DFT results

According to HSE, As substituting for N in SrCa2N2 [P-3m1] (1 in 12) has a calculated width of the largest electronic gap close to E_F of 2.432 eV and a calculated energy gap between occupied and unoccupied states of 2.432 eV.
At the r²SCAN level, Hf_Nb in double perovskite NbCoSr₂O₆ [Fm3̄m] (1/4 substitution) (remark: doubtful: the cells may be in different spin or electronic states, so their differences needn't come from the stated change) shows a total spin moment m_s of the cell of 17 μB and a maximum local spin moment of 3.195 μB.
According to EV93, a (101̄0) slab of Ga₃CoZr₂ [P6₃/mmc] (film thickness 4.5 Å) has a work function φ of 3.21 eV.
At the RS-DDH level, As substituting for Se in Ca2SeTe [P4/mmm] (25% As) (remark: doubtful: differences from other cells or methods may come from unequal k-meshes, smearings or other settings) shows a maximum local spin moment of 0.565 μB.
According to GGA-PBEsol, a (110) slab of Au₅Ti₃ [P4/mmm] (film thickness 4.8 Å) has a work function φ of 4.67 eV.
According to PBEsol+D3, CsIF [I4/mmm] has a formation energy per atom of -2.18 eV per atom.
At the SevenNet-0 (machine-learned potential) level, Mg₄Ca₄Si₃Ge [I4mm] shows a shear sound speed (polycrystalline) of 2.906 km s⁻¹ and an elastic-constant Debye temperature T_D of 338.9 K.
According to LDA, GaIn₃Se₄ [Pm] (remark: doubtful: the gap is so narrow that the bands may be inverted) has a reciprocal of the direction-averaged inverse hole effective mass of 0.083 mₑ.
According to HSE, V_P[0] (site 3 of 5) in GaIn₇P₅As₃ [P3m1] (simulation box of 48 atoms) (remark: doubtful) has a total spin moment m_s of the cell of 1 μB.
According to PET-OMat-S (machine-learned potential), Sc_Ca in FeIrCaGe₂ [I4̄m2] (1/5 substitution) has a substitution energy E_sub of 0.17 eV.
At the r2SCAN+SOC level, a (100) slab of Cu₂BeBr₄ [I4̄2m] (film thickness 5.6 Å) shows a calculated E_g (direct) of 2.818 eV.
According to HISS, a (110) slab of MnTa [Pm3̄m] (film thickness 8.6 Å) has a calculated band gap of 0.00 eV.